Compound & Space group & Case & expt. & Method & Vacuum work function [eV] \\
\hline
TiTaMoGa & P4mm & (101) surface, ending in half a plane of Mo over Ti & - & r²SCAN & 3.6 \\
(101)-oriented alpha-pentatantalum trisilicide surface & I4/mcm & terminated by Si over Ta & - & r²SCAN & 4.4 \\
PtAuIn2 & P-3m1 & (10-11) surface, ending in Pt over In & - & r²SCAN & 4.6 \\
(101)-oriented AgCuIn2Se4 surface & I-42m & terminated by Se over In & - & r2SCAN+rVV10 & 5.7 \\
(100)-oriented Sc3Mg2 surface & P4/mmm & terminated by ScMg (out of ScMg4) over 5 Sc & - & r²SCAN & 3.3 \\
(10-10)-oriented C40 tantalum disilicide surface & P6_422 & terminated by half a layer of Ta over 2 Si & TaSi2 (P6222): work function = 4.71 eV (298 K) & r²SCAN & 4.0 \\
(001)-oriented Ba2PtZn2 surface & C2/m & terminated by Ba over Zn & - & r²SCAN & 2.2 \\
(110)-oriented half-Heusler TiFeSb surface & - & terminated by TiFeSb over TiFeSb & - & r²SCAN & 4.1 \\